At the LAK with a full core hole on r²SCAN geometries level, an O atom (neighbours In at 2.08 Å (which has 4 O), In at 2.18 Å (5 O), In at 2.28 Å (6 O), In at 2.33 Å (5 O); 2.65 Å from the defect) at an O vacancy (charge +2; the missing O was bonded to 3 In and 1 Ga; nearest metals In at 1.7 Å, Ga at 2.5 Å, In at 2.5 Å, In at 2.6 Å and Zn at 3.0 Å) in low-density amorphous InGaZnO4 (5.53 g/cm³) (1 eV broadening, energies calibrated against the measured ZnO peak) (remark: not checked against measurements; a learned potential made the glass; includes a lasting rearrangement of the glass) shows an O K-edge σ_abs at peak 1 of 2 of 0.97 Mb and an O K-edge XAS peak cross-section (peak 2 of 2) of 0.72 Mb.